First-principles data

YbCu2Ge2 (I4/mmm) | phonons alone in PBEsol, at 300 K | mean free path of electrons at 300 K 12.8 nm